DFT-r2SCAN gives Mg₈NiAu₂ (C2/m, monoclinic) a density of states at the Fermi level of 0.35 per eV per atom. DFT-r2SCAN predicts that Ba₈PtSi₂O₁₄ (C2/m, monoclinic) has an EFG V_zz (Si) of -0.61 ×10²¹ V/m² and an EFG asymmetry parameter η at the Si site of 0.46. DFT-r2SCAN predicts that Ca2Au4ZnGa3 (P-4m2) has an unscreened Drude plasma frequency ħω_p of 5.51 eV, a lowest of the three principal unscreened plasma energies of 4.10 eV, a lowest plasmon energy of 11.11 eV, a plasmonic quality factor −ε_1/ε_2 at 633 nm of 0.79, a total solar absorptance of an opaque surface of 27 % and a luminous transmittance T_lum for a 10 nm thin film of 30 %. DFT-r2SCAN gives Ca₄GeSb (C2/c, monoclinic) a spontaneous magnetization of 0.018 T and a spin polarisation at the Fermi level of -68 %. DFT-r2SCAN gives cubic Laves phase YCo₂ (Fd3̄m, cubic) a λ at the reflectance dip of 410 nm and a reflectance R(λ_dip) of 51 %. DFT-r2SCAN gives MgZr₅In₄ (P4/mmm, tetragonal) an unscreened Drude plasma frequency ħω_p of 4.19 eV, a lowest of the three principal unscreened plasma energies of 2.66 eV, a lowest plasmon energy of 14.27 eV, a total solar absorptance of an opaque surface of 46 %, a luminous transmittance T_lum for a 10 nm thin film of 29 % and a width of the hyperbolic region of 0.00 eV. DFT-r2SCAN gives La₂Y₃Sn₂ (C2/m, monoclinic) an average Bader charge of La of 1.02 e, an average Bader charge of Y of 0.89 e and an average Bader charge of Sn of -2.36 e. r²SCAN+U gives LaNiO₃ (R3̄c, rhombohedral) an interband imaginary permittivity ε″ at 0.5 eV of 4.3, an interband imaginary permittivity ε″ at 0.75 eV of 5.3, an interband imaginary permittivity ε″ at 1 eV of 8.0, an interband imaginary permittivity ε″ at 1.25 eV of 8.1, an interband imaginary permittivity ε″ at 1.5 eV of 5.4 and an interband imaginary permittivity ε″ at 2 eV of 3.4. DFT-r2SCAN gives Cs₃SrZn₂F₉ (P3̄m1, trigonal) a ΔE(VB1–VB2) of 0.00 eV. r²SCAN+U+rVV10 gives Co(NH₃)₂Cl₂ (C2/m, monoclinic) an avg. Bader vol. (Co) of 10.5 Å^3, an avg. Bader vol. (N) of 14.7 Å^3, an avg. Bader vol. (H) of 3.4 Å^3 and an avg. Bader vol. (Cl) of 28.1 Å^3. DFT-r2SCAN gives Sc3Pd (Immm) an interband imaginary permittivity ε″ at 0.5 eV of 36, an interband imaginary permittivity ε″ at 0.75 eV of 42, an interband imaginary permittivity ε″ at 1 eV of 30, an interband imaginary permittivity ε″ at 1.25 eV of 19, an interband imaginary permittivity ε″ at 1.5 eV of 19 and an interband imaginary permittivity ε″ at 2 eV of 15. r²SCAN+rVV10 predicts that V₂WTe₆ (C2/m, monoclinic) has a modulus of the V atomic spin moment with SO coupling of 1.45 μ_B.